{"compound": "tetragonal RbMnCl3 (rubidium manganese trichloride)", "space_group": "P4/mbm", "system": "spins parallel", "method": "GGA-PBEsol", "net spin moment [μ_B/atom]": 1.00}
{"compound": "tetragonal NpFe2Si2", "space_group": "I4/mmm", "system": "+3% biaxial strain in the (001) plane", "method": "GGA-PBEsol", "net spin moment [μ_B/atom]": 0.55}
{"compound": "tetragonal CrPt9Au2", "space_group": "P4/mmm", "system": "on the lattice of CrPt9Cu2", "method": "HISS", "net spin moment [μ_B/atom]": 0.47}
{"compound": "trigonal Fe2N (diiron nitride)", "space_group": "P-31m", "method": "SCAN", "net spin moment [μ_B/atom]": 1.33, "measured": "Fe2N (ζ, Pbcn): saturation moment per atom = 0.033 μB"}
{"compound": "hexagonal Nb2VC", "space_group": "P63/mmc", "method": "r²SCAN", "net spin moment [μ_B/atom]": 0.51}
{"compound": "tetragonal In2CoNi9", "space_group": "P4/mmm", "method": "GGA-PBEsol", "net spin moment [μ_B/atom]": 0.43}
{"compound": "Sr2SnIrO6", "space_group": "C2/m", "method": "HSE06", "net spin moment [μ_B/atom]": 0.10}
{"compound": "CuZrF6", "space_group": "P-1", "method": "r²SCAN", "net spin moment [μ_B/atom]": 0.12}
{"compound": "monoclinic GdYO4", "space_group": "Cm", "method": "HSE06", "net spin moment [μ_B/atom]": 1.17}
{"compound": "CrPd6In", "space_group": "P4/mmm", "system": "+0.5% uniaxial strain along [100]", "method": "GGA-PBEsol", "net spin moment [μ_B/atom]": 0.00}
{"compound": "tetragonal MnPtNi2", "space_group": "P4/mmm", "system": "on the lattice of MnPtPd2", "method": "GGA-PBEsol", "net spin moment [μ_B/atom]": 1.31}
{"compound": "H4MnO2Cl2", "space_group": "C2/m", "system": "+1.5% uniaxial strain along [001]", "method": "GGA-PBEsol", "remark": "not the ground state", "net spin moment [μ_B/atom]": 0.56}